First-principles data

DFT (PBEsol) gives an atomically thin sheet of As (+2% biaxial strain in its plane) a mean in-plane stress (σxx + σyy)/2 (negative in compression) of 1.466 N/m.